* ordered W₀.₅Mo₀.₅O₃ in P4/nmm, No. 129, biaxial ε_∥ = +0.5%, (110) plane: PET-MAD-S 1.6 (machine-learned potential) minimum optical phonon frequency ω_min at the Γ point (imaginary modes negative) -194.7 cm^-1
* In₂YAlN₄ in Cm, No. 8: DFT-PBE minimum optical phonon frequency ω_min at the Γ point (imaginary modes negative) 94.27 cm^-1
* ordered Cd₀.₅Hg₀.₅S in P3m1, No. 156, +2% strain along [0001], no Poisson relaxation: PET-MAD-S 1.6 (machine-learned potential) minimum optical phonon frequency ω_min at the Γ point (imaginary modes negative) 33.01 cm^-1
* ordered Hf₀.₅Ti₀.₅S₂ in P2₁/m, No. 11: DFT-PBEsol minimum optical phonon frequency ω_min at the Γ point (imaginary modes negative) 53.03 cm^-1
* Sn2GeZnO4, sheet: DFT-r2SCAN minimum optical phonon frequency ω_min at the Γ point (imaginary modes negative) -143.4 cm^-1
* ZrPtS4 in C2/m, -0.8% uniaxial strain along [001]: PET-OMAD-S+D3(BJ) (machine-learned potential) minimum optical phonon frequency ω_min at the Γ point (imaginary modes negative) -98.36 cm^-1
* zinc-blende FeN in F4̄3m, No. 216, uniaxial strain ∥ [110]: +1.6%: PET-OMat-S (machine-learned potential) minimum optical phonon frequency ω_min at the Γ point (imaginary modes negative) 601.2 cm^-1
* hcp Mg: LAK minimum optical phonon frequency ω_min at the Γ point (imaginary modes negative) 140.3 cm^-1